First-principles data

* Cs2HfWB2O9 in Pna21: HSE06 theoretical least direct gap 5.66 eV
* Ge2Po3 in No. 166: r2SCAN net magnetic moment 0.00 μB/atom
* La2Pt2O7 in Fd-3m: r2SCAN shear modulus 78 GPa, Young's modulus 206 GPa
* ZnGa2SnN4 in I-42m, temperature: 300, grain: 20: Boltzmann equation in PET-MAD, on a structure that the potential relaxed and DFT didn't share of the lattice thermal conductivity that is tunnelling between modes at 300 K by the Boltzmann equation in a learned potential 0.14 %, share of the heat-carrying phonons' scattering that is by four-phonon collisions at 300 K by the Boltzmann equation in a learned potential 4.4 %, free path beyond which half of the heat is carried at 300 K by the Boltzmann equation in a learned potential 246.2 nm, lattice thermal conductivity along a at 300 K by the Boltzmann equation in a learned potential 73.60 W/(m K), lattice thermal conductivity along b at 300 K by the Boltzmann equation in a learned potential 73.60 W/(m K), lattice thermal conductivity along c at 300 K by the Boltzmann equation in a learned potential 68.02 W/(m K)
* Si3As4O12 in P1: r2SCAN+rVV10 volume 14.3 Å³/atom
* intermetallic MgZrRhTl in No. 216: r2SCAN shear modulus 35 GPa, Young's modulus 96 GPa
* InPSe2S2 in No. 81: DD-r2SCANH with spin-orbit coupling theoretical band gap 3.10 eV
* Zr4TiAlSi2N in C2/m: r2SCAN largest atomic moment 0.41 μB, magnetisation 0.00 T, size of the spin polarisation at Fermi level 0.00 %, lead of parallel spins over the best other order -12 meV per magnetic atom
* CsGaTe2 in I4/mcm: Meep, on r2SCAN+rVV10 with the gap of HSE06 wire-grid extinction ratio at 248 nm 42.4 dB, wire-grid transmittance at 248 nm 38 %
* strontium magnesium arsenide Sr2MgAs2 in No. 36: HSEsol theoretical least direct gap 1.86 eV, theoretical band gap with spin-orbit coupling 1.71 eV, density 4.13 g/cm³, energy above competing phases -28 meV/atom
* Li6Al2Si in P-3m1: PBEsol volume 15.3 Å³/atom
* ZnCrRhO4 in P4122: r2SCAN+U net magnetic moment 0.00 μB/atom
* cobalt nickel silicide CoNi2Si6 in No. 164: r2SCAN bulk modulus 182 GPa
* Ag3NSeO3 in R3c: strained cells' levels (r2SCAN, without spin-orbit coupling) holes' deformation potential 1.7 eV
* hafnium vanadium oxide HfV3O8 in No. 7: r2SCAN+U theoretical least direct gap 1.04 eV
* Sc4Si3Se in Cmcm, spin-orbit: if heavy: phonons alone in r2SCAN, at 300 K phonon-limited resistivity at 300 K in r2SCAN, with any correction for spin-orbit coupling 32.32 μΩ cm, mean free path of electrons at 300 K in r2SCAN, with any correction for spin-orbit coupling 6.3 nm